cubic MoMnFe$_{2}$ (space group F$\bar{4}$3m, no. 216)
functional: DFT (r2SCAN)
occupation n_4d per Mo atom: 5.4
band center ε_4d − E$_{F}$ of occupied Mo states: -3.06 eV
occupation n_3d per Mn atom: 5.8
band center ε_3d − E$_{F}$ of occupied Mn states: -2.07 eV
occupation n_3d per Fe atom: 6.7
band center ε_3d − E$_{F}$ of occupied Fe states: -2.51 eV

orthorhombic LaMg$_{2}$Al$_{10}$ (space group Fmmm, no. 69)
functional: DFT (r2SCAN)
principal EFG component V$_{zz}$ at the La site: 1.29 ×10²¹ V/m²
EFG asymmetry parameter η at the La site: 0.05
unsigned quadrupole coupling constant (QCC) of La: 6.41 MHz
highest NQR transition frequency for La: 1.37 MHz
principal EFG component V$_{zz}$ at the Mg site: -0.30 ×10²¹ V/m²
EFG asymmetry parameter η at the Mg site: 0.57

tetragonal SrH$_{2}$Br$_{4}$ (space group I$\bar{4}$2d, no. 122)
functional: r2SCAN+rVV10
H–Br nearest-neighbor distance: 1.70 angstrom
Sr–Br nearest-neighbor distance: 3.07 angstrom

ZrNb4 (space group C2/m)
functional: DFT (r2SCAN)
plasma frequency: 5.94 eV
√⟨v_F²⟩: 4.16 ×10⁵ m/s
figure of merit ρ$_{0λ}$: 6.37 ×10⁻¹⁶ Ω m²
lowest plasma frequency ω$_{p}$: 5.73 eV
largest principal plasma frequency: 6.16 eV
ρ$_{0λ}$ along the best axis: 5.87 ×10⁻¹⁶ Ω m²

LaCuOTe (space group P4/nmm)
functional: DFT (r2SCAN)
m$_{h}$ (∥ ab): 0.44 m₀
c-axis hole effective mass: 2.4 m₀

CsTl3In2I6 (space group C2/m)
functional: r2SCAN+rVV10
Tl–I nearest-neighbor distance: 3.40 angstrom
In–I nearest-neighbor distance: 3.43 angstrom
Cs–I nearest-neighbor distance: 3.66 angstrom

rhombohedral SrMg$_{4}$AgIn$_{2}$ (space group R$\bar{3}$m, no. 166)
functional: DFT (r2SCAN)
CIE 1976 lightness: 89
a* value: -1
b* coordinate in CIELAB colour space: -3
CIELAB chroma C*: 3

tetragonal Ca$_{2}$CoZnC (space group P4/mmm, no. 123)
functional: DFT (r2SCAN)
Im ε$_{inter}$ at ħω = 3 eV: 7.4
Im ε$_{inter}$ at ħω = 5 eV: 3.5

tetragonal RbIF$_{8}$ (space group P4/nmm, no. 129)
functional: DFT (r2SCAN)
occupation n_4p per Rb atom: 6.0
band center ε_4p − E$_{VBM}$ of occupied Rb states: -6.26 eV
occupation n_5p per I atom: 1.3
band center ε_5p − E$_{VBM}$ of occupied I states: -6.16 eV
occupation n_2p per F atom: 5.5
band center ε_2p − E$_{VBM}$ of occupied F states: -2.02 eV

hexagonal PrGdH$_{2}$Br$_{4}$ (space group P$\bar{6}$m2, no. 187)
functional: r2SCAN+rVV10
electron effective mass for density of states calculations: 33 m₀
conduction band effective density of states N$_{c}$ at 300 K: 4.8e+21 cm⁻³
energy separation to the next conduction band of the same spin: 0.00 eV
m$_{h}$*: 2.4 m₀
hole density-of-states effective mass: 2.4 m₀
effective DOS N$_{v}$ (T = 300 K): 9.1e+19 cm⁻³

monoclinic Cu$_{2}$AuGe$_{4}$ (space group C2/m, no. 12)
functional: DFT (r2SCAN)
DOS(E$_{F}$) (with SOC): 0.36 per eV per atom

SrSn3S4 (space group Pm)
functional: r2SCAN+rVV10 shifted to the HSE06 gap
refractive index n$_{a}$ at 589 nm: 3.55
RI (λ = 589 nm, ⊥ ab plane): 3.67
index of refraction along b at a wavelength of 589 nm: 4.41

orthorhombic Ni$_{3}$Pt (space group Imm2, no. 44)
functional: DFT (r2SCAN)
average net Bader charge per Ni atom: 0.19 e
average net Bader charge per Pt atom: -0.57 e

orthorhombic TiIr (space group Cmcm, no. 63)
functional: DFT (r2SCAN)
DOS(E$_{F}$): 0.27 per eV per atom

rhombohedral NiTcF$_{6}$ (space group R$\bar{3}$, no. 148)
functional: r2SCAN+U
saturation magnetisation μ_0M_s: 0.12 T

monoclinic Ba$_{2}$AlSbAs (space group P2$_{1}$/m, no. 11)
functional: r2SCAN+rVV10
principal EFG component V$_{zz}$ at the Al site: -1.83 ×10²¹ V/m²
EFG asymmetry parameter η at the Al site: 0.05
unsigned quadrupole coupling constant (QCC) of Al: 6.50 MHz
highest NQR transition frequency for Al: 1.95 MHz
principal EFG component V$_{zz}$ at the Sb site: 14.0 ×10²¹ V/m²
EFG asymmetry parameter η at the Sb site: 0.50

Li3Tl2 (space group R-3m)
functional: DFT (r2SCAN)
Im ε$_{inter}$ at ħω = 3 eV: 15
Im ε$_{inter}$ at ħω = 5 eV: 2.8

Sr4In3Si (space group Pmm2)
functional: DFT (r2SCAN)
ρλ product along the least favorable axis: 408 ×10⁻¹⁶ Ω m²

monoclinic Y$_{6}$BiSb$_{2}$As$_{3}$ (space group C2/m, no. 12)
functional: r2SCAN+rVV10
CIE 1976 lightness: 66
a* value: 2
b* coordinate in CIELAB colour space: 0.00
CIELAB chroma C*: 2

monoclinic (H$_{3}$O)(H$_{2}$)Cl·2H$_{2}$O (space group Cc, no. 9)
functional: r2SCAN + spin-orbit coupling
energy separation of the spin-split valence bands: 24 meV
spin-splitting parameter α of the valence band: 0.15 eV Å
conduction band spin-splitting energy: 0.00 meV

CaCuO2 (space group P21/c)
functional: DFT (r2SCAN)
Cu–O nearest-neighbor distance: 1.94 angstrom
Ca–O nearest-neighbor distance: 2.34 angstrom

Cr3MnIr12 (space group P4/mmm)
functional: DFT (r2SCAN)
ρλ product along the least favorable axis: 11.1 ×10⁻¹⁶ Ω m²
current spin polarisation P: 16 %

orthorhombic PtBeSi (space group Pnma, no. 62)
functional: DFT (r2SCAN)
CIE 1976 lightness: 75
a* value: -2
b* coordinate in CIELAB colour space: 2
CIELAB chroma C*: 3

LaCoIn2 (space group Cmcm)
functional: DFT (r2SCAN)
450 nm reflectance: 50 %
550 nm reflectance: 52 %
633 nm reflectance: 51 %
650 nm reflectance: 51 %